## amorphous SiO₂ with 4.1 OH per 100 Å² of surface, reaction [CHO2]* + HfCl4 → Cl* + [CHO2]HfCl3 at a full inhibitor layer of HCOOH (bound by HCOOH + OH* → CHO2* + H2O; 4.1 per nm²), 1.45 nm² surface unit cell, gas-phase pressure of 10 Pa
transition-state theory on ωB97M-V//r2SCAN+rVV10 results
remark: not checked against measurements; from a constrained structure, not a true saddle; one patch of a glass that a learned potential made; the slab has a lower form; with estimated vibrations
log10 of the net rate per site in s⁻¹ at 150 °C, ignoring competing reactions: -3.3
log10 of the net rate per site in s⁻¹ at 250 °C, ignoring competing reactions: -0.7
log10 of the net rate per site in s⁻¹ at 350 °C, ignoring competing reactions: -0.7